Simulation summary

crystal; functional; shortest distance to an V atom at the transition state of the lowest-barrier hop [Å]; z_TS − z_top(clean) for the lowest-barrier hop [Å]; net Bader charge at the saddle point of the lowest-energy hopping path [e]; absolute value of the Hirshfeld-projected spin moment on the adatom, easiest-hop TS [Bohr magnetons]
single ruthenium atom on the (110) face of vanadium; PBEsol; 2.20; 1.66; -0.80; 0.00